DFT results

- rhombohedral Sc₂IrCo₃ in R3̄m: GGA-PBEsol density of states N(E) averaged over approximately EF ± 0.4 eV 1.233 states/eV per atom
- rhombohedral In₃Se₄ in R3̄m, substitutional sulfur on the selenium site (3-fold site), site fraction 1/16: r²SCAN+D3(BJ) density of states N(E) averaged over approximately EF ± 0.4 eV 0.169 states/eV per atom
- Mo5Cr3N8 in P3m1, S substituting for N (site 7 of 8), 4.17% S: HSE density of states N(E) averaged over approximately EF ± 0.4 eV 0.329 states/eV per atom
- rhombohedral Ti₂RhNiSb₂ in R3m: r²SCAN density of states N(E) averaged over approximately EF ± 0.4 eV 0.850 states/eV per atom
- tetragonal Nb₆VPd in I4/mmm, substitutional tantalum on the vanadium site, site fraction 1/4: r²SCAN+SOC density of states N(E) averaged over approximately EF ± 0.4 eV 0.966 states/eV per atom
- tetragonal BaAuIn₃ in I4mm: r²SCAN density of states N(E) averaged over approximately EF ± 0.4 eV 0.395 states/eV per atom
- monoclinic Sc₃In₂Te₆ in C2/m, substitutional cadmium on the indium site, site fraction 1/6: DFT-LDA density of states N(E) averaged over approximately EF ± 0.4 eV 0.267 states/eV per atom
- Ta₃AlC₂ MAX phase, substitutional phosphorus on the carbon site, site fraction 1/16: HSE density of states N(E) averaged over approximately EF ± 0.4 eV 0.178 states/eV per atom
- trigonal Sc₃Ag₄Ge₂ in P31m, neutral silver vacancy (12-fold site), 27-atom host supercell: HSE density of states N(E) averaged over approximately EF ± 0.4 eV 0.400 states/eV per atom
- tetragonal ScMnPt₂ in P4/mmm: GGA-PBEsol density of states N(E) averaged over approximately EF ± 0.4 eV 0.483 states/eV per atom, spin polarisation near the Fermi level -74.73 %, largest on-site spin moment 3.659 Bohr magnetons
- MnCo2Ge in Fm-3m, Cd substituting for Mn, 25% Cd: HSE density of states N(E) averaged over approximately EF ± 0.4 eV 0.337 states/eV per atom, spin polarisation near the Fermi level -19.61 %, net μ_spin per cell 19.63 Bohr magnetons, largest on-site spin moment 3.656 Bohr magnetons
- trigonal TaNb₃V₂C₃ in P3m1, neutral carbon vacancy (next to 3 Ta and 3 V), 36-atom host supercell: r²SCAN+rVV10+SOC density of states N(E) averaged over approximately EF ± 0.4 eV 0.587 states/eV per atom
- orthorhombic TiMo₂Ge₆ in C222, neutral molybdenum vacancy, 36-atom host supercell: GGA-PBEsol density of states N(E) averaged over approximately EF ± 0.4 eV 0.412 states/eV per atom
- orthorhombic AuCu₂I₂Br₂ in Cmm2: HSE density of states N(E) averaged over approximately EF ± 0.4 eV 0.549 states/eV per atom
- TiCrIr6 in P-6m2, Fe substituting for Ir (site 2 of 2), 1 in 18: GGA-PBEsol density of states N(E) averaged over approximately EF ± 0.4 eV 0.674 states/eV per atom, spin polarisation near the Fermi level -10.43 %, net μ_spin per cell 0.592 Bohr magnetons, largest on-site spin moment 1.526 Bohr magnetons
- YScAg4 in P4/mmm, Hf substituting for Y, 1 in 4: vdW-DF-C09 density of states N(E) averaged over approximately EF ± 0.4 eV 0.423 states/eV per atom
- hexagonal Mg₃Au in P6₃cm: r²SCAN density of states N(E) averaged over approximately EF ± 0.4 eV 0.295 states/eV per atom
- Ba2TiRuO6 in P4/mmm, N substituting for O (next to 2 Ru), 1 in 18: GGA-PBEsol density of states N(E) averaged over approximately EF ± 0.4 eV 0.275 states/eV per atom
- tetragonal TaCoAl₅ in P4/mmm, substitutional iridium on the cobalt site, site fraction 1/4: r²SCAN+rVV10 density of states N(E) averaged over approximately EF ± 0.4 eV 0.433 states/eV per atom
- tetragonal RbO₈ in P4/mmm: TM density of states N(E) averaged over approximately EF ± 0.4 eV 0.398 states/eV per atom
- cubic YbNi₂ in Fd3̄m, neutral nickel vacancy, 24-atom host supercell: r²SCAN density of states N(E) averaged over approximately EF ± 0.4 eV 0.732 states/eV per atom
- orthorhombic IrMoO₅ in Amm2, substitutional aluminum on the iridium site, site fraction 1/4: MS-PBEl (remark: doubtful) density of states N(E) averaged over approximately EF ± 0.4 eV 0.310 states/eV per atom
- orthorhombic Ti₁₃Nb₃ in Amm2, substitutional tantalum on the titanium site (site 1 of 7), site fraction 1/26: BEEF-vdW density of states N(E) averaged over approximately EF ± 0.4 eV 1.462 states/eV per atom
- Zr4InN3 in P63/mmc, P substituting for N (site 2 of 2), 1 in 18: GGA-PBEsol density of states N(E) averaged over approximately EF ± 0.4 eV 0.290 states/eV per atom